Simulation summary

We ran DFT-LDA on CsIBr in C2/m (C2/m order with 100% unlike pairs) (remark: doubtful) and found that its hole effective mass (harmonic mean over directions) is 4.232 m0.